First-principles data

| formula | system | functional | remark | lower limit of log10 of the uptake rate on Ru(0001) over that on Si2N2O (150 °C) | lower limit of log10 of the uptake rate on Ru(0001) over that on Si2N2O (250 °C) | lower limit of log10 of the uptake rate on Ru(0001) over that on Si2N2O (350 °C) | upper limit of log10 of the uptake rate on Ru(0001) over that on Si2N2O (150 °C) | upper limit of log10 of the uptake rate on Ru(0001) over that on Si2N2O (250 °C) | upper limit of log10 of the uptake rate on Ru(0001) over that on Si2N2O (350 °C) |
|---|---|---|---|---|---|---|---|---|---|
| bare Ru(0001) versus amorphous Si2N2O with 1.7 NH2, 3.4 OH and 3.4 NH per nm² | initial uptake of (1-ethyl-1,4-cyclohexadiene)(ethylbenzene)ruthenium with no inhibitor, P_prec = 10 Pa | transition-state theory on rev-vdW-DF2//r2SCAN+rVV10 (no better than guessing on published processes) | this method missed its lab check on sticking probabilities; first steps on ideal surfaces, not a film's selectivity; one patch of a glass that a learned potential made; the limits are for a further step that takes 1 s or no time; the slab has a lower form; this approach missed its lab check on selectivity; uptake on Ru(0001) may be too high; uptake on Si2N2O may be too low | 15.2 | 13.6 | 12.4 | 18.8 | 19.1 | 19.2 |